Computed values

We ran HSE06+BSE on TaAsO5 [P4/nmm] and found that its binding energy of the lowest Q = 0 exciton is 0.821 eV, its energy of the first bright exciton is 5.189 eV and its BSE refractive index at 589 nm is 2.092.